Calculations on O vacancy in the vicinity of the a-InGaZnO$_4$/a-Al$_2$O$_3$ interface (with the Fermi level at the a-InGaZnO$_4$ VBM and O$_2$ molecules as reference state, 5.1 Å into a-InGaZnO$_4$ from interface 2, bonds to 2 indium and 2 zinc) with r²SCAN (remark: one site in one model; not converged with the cell's size; not checked against measurements) yield a defect formation energy in charge state +1 of 2.21 eV and a defect formation energy in charge state 0 of 3.35 eV.

Calculations on the gas-phase electron–ZnF(NH$_2$) collision process yielding the Zn(NH$_2$)⁺ fragment ion, a neutral F atom and 2 free electrons with CCSD(T)//ωB97X-D3(BJ) (remark: not checked against measurements) yield a thermodynamic energy threshold E$_{thr}$ at 0 K of 13.44 eV.

Calculations on solid Al2(tmeda)(Me)6 (2 formula units per primitive cell of the P21/c molecular crystal) with r2SCAN-D4//rev-vdW-DF2 (remark: the same calculation in rev-vdW-DF2 missed its lab check on differences between like compounds) yield a sublimation energy at 0 K without ZPE of 127.1 kJ mol⁻¹, an enthalpy of sublimation at 298 K of 121.4 kJ mol⁻¹ and a D4 vdW part of the vibrationless sublimation energy of 66.8 kJ mol⁻¹.

Calculations on an O atom (bonded to 4 In; 3.49 Å from the defect) at an O vacancy holding two H (charge +2; as one H on metal and a hydroxyl; the missing O was bonded to 4 In; nearest metals In at 2.1 Å, In at 2.2 Å, In at 2.7 Å, In at 3.1 Å and In at 3.5 Å) in amorphous In-Zn oxide (In:Zn = 2:1) with r²SCAN (remark: not checked against measurements; a learned potential made the glass; without the cell's charged background, about 0.2 eV higher per unit of positive charge; with the core hole its sign may differ) yield an initial-state ΔBE(O 1s) vs. the O mean in the defect-free film of -0.02 eV and a defect-induced initial-state shift in the O 1s binding energy of the same atom of 0.25 eV.

Calculations on self-trapped holes (a peroxide at charge +2) in amorphous In-Ga-Zn oxide (In:Ga:Zn = 4:1:1) (on atoms within a few Å of an O site at the top of the valence band, originally bonded to In at 2.05 Å, In at 2.11 Å, In at 2.15 Å, Fermi level at the conduction band minimum, against the perfect film) with HSE06 (remark: a learned potential made the glass; not checked against measurements, and a related check on crystals missed; a single hole may be bound too weakly; one site in one model) yield a formation energy in charge state +1 of 1.42 eV.

Calculations on the band of the O-H stretch of weakly hydrogen-bonded OH bonded to Si (the lower in wavenumber of 2 such; one mode per cell) at the reacting site before the step O-MoCl4* + H2O → O-MoCl3(OH)* + HCl (earlier: MoCl5 binds at O-H and loses Cl as HCl) on hydroxylated (101) face of α-cristobalite SiO$_2$ with 4.9 OH nm⁻² present as single silanols (in-plane cell area of 1.6 nm²) with PBEsol yield an avg. bond length (stretching bonds) of 0.985 angstrom.

With r²SCAN, we obtain for Sn at the Cu/rock-salt TaN coincidence interface (Cu(111) ∥ TaN(111), Ta-terminated) (substituting at the most open Cu lattice site, areal density one solute per 0.72 nm², 13:9 cell matching, rotation angle 13.9°, TaN in-plane strains of -2.3% and -2.3%) (remark: not checked against measurements; an idealized interface, with no sites tried inside the TaN; the partner has distorted) a segregation energy relative to a substitutional site in bulk Cu (negative = favorable segregation) of -0.24 eV.

Calculations on initially bare a-Al$_2$O$_3$ with 9.9 HCl adsorbed per nm² (surface area of 1.11 nm² per cell) with r2SCAN+rVV10 (remark: a rebuilt layer, which a real surface needn't reach; from a provisional projection; one patch of a glass that a learned potential made) yield a Cl-Al ICOHP (avg.), added Cl attached to 1 Al of -6.83 eV and a mean Cl-Al bond order (ICOBI) for added Cl bonded to 1 Al of 0.80.

With PBEsol ΔSCF on r2SCAN geometries, we obtain for the point defect O$_{i}$ in monoclinic gallium oxide (charge 0, on the O site with 3 Ga at 1.84 to 1.94 Å, atom: O with 1 O at 1.45 Å and 1 Ga at 1.91 Å, part of the defect) (remark: such values missed their lab check) a ΔE$_B$(O 1s) relative to the perfect-crystal O site average of 0.97 eV.

With r²SCAN, we obtain for a free-standing 1.1 nm thick (111) film of Rh [Fm-3m] (5 atomic layers, with 8 O atoms/nm² adsorbed in an ordered layer on the top face) (remark: magnetic here, unlike the bulk, perhaps spuriously; functionals differ widely on its moments) a maximum atomic magnetic moment of 0.30 μB, a lowest signed atom-resolved magnetic moment (positive along the largest moment) of -0.08 μB and a net total of the atom-resolved magnetic moments (11-atom cell) of 0.50 μB.

With harmonic transition-state theory on RPBE//rev-vdW-DF2, we obtain for loss of one F atom from adsorbed SiHF to the surface, forming SiH* and F*, on Si-terminated Mo$_3$Si(110) a log10 of the rate constant of the forward reaction in s⁻¹ at 200 °C of 5.2, a log10 of the rate constant of the forward reaction in s⁻¹ at 300 °C of 6.5, a log10 of the rate constant of the forward reaction in s⁻¹ at 400 °C of 7.5 and a log10 of the reverse rate coefficient in s⁻¹ per surface site at 300 °C, for unit coverages of the reacting species of 7.3.

Calculations on the gas-phase silylation Ir(C2H4)2Cp + SiH4 → Ir(C2H4)2(SiH3) + CpH with PW6B95-D3(BJ)//ωB97X-D3(BJ) (remark: not checked against measurements) yield a 298 K enthalpy of the transition structure for elementary step 2 of 2 on the singlet PES relative to infinitely separated reactants of 121.1 kJ mol⁻¹.